Calculated properties

rSCAN gives TiAg2 (Cmmm, orthorhombic) (at the lattice parameters of TiRu2) a density of electronic states g(E) within roughly 0.2 eV on either side of the Fermi level of 0.655 states/eV per atom, a spin polarization ratio near the Fermi energy of 16.62 % and a max. atomic spin moment m_s of 1.081 μ_B.
PET-OMat-S (machine-learned potential) gives LiMg2NS (P4/mmm, tetragonal) (remark: without LO-TO splitting) a highest optical phonon frequency at Γ of 672 1/cm.
DFT-LDA predicts that ordered Ni2Ga2Si0.5Ge0.5 (C2/m, monoclinic) has an atomic volume of 12.9 Å³ per atom.
HSE predicts that CsMgZn3Sb3 (Pmm2) has an E_form of -0.34 eV per atom.
optB88-vdW predicts that Ti2RhAl5 (Cmmm, orthorhombic) has an atomic volume of 15.3 Å³ per atom.
PBEsol+D3(BJ) predicts that ordered MgSnP1.5As0.5 (C2, monoclinic) (under biaxial strain of +2.25% in the (001) plane) has an atomic volume of 25.3 Å³ per atom.
r²SCAN gives Al5AsSb4 (R3m) (at 1 GPa) a lattice parameter along the a axis of 4.279 Å, a unit-cell edge length c of 52.44 Å, a density of 4.174 g/cm3, an average nearest-neighbor distance of 2.595 Å, a shortest As nearest-neighbour distance of 2.457 Å and a distance from As to its farthest first-shell neighbor of 2.567 Å.
GGA-PBEsol gives La2Ag3Al (Cm, monoclinic) a lowest Γ-point phonon frequency excluding acoustic modes (imaginary reported as negative) of 63.36 1/cm, an electron-phonon interaction constant lambda of 0.495 and a mean free path l_e of conduction electrons at 300 K of 3.421 nm.